Calculated properties

[PBEsol] MoN₂Ta (P6̄m2, hexagonal): lattice parameter a = 2.893 Å, unit-cell edge length c = 5.688 Å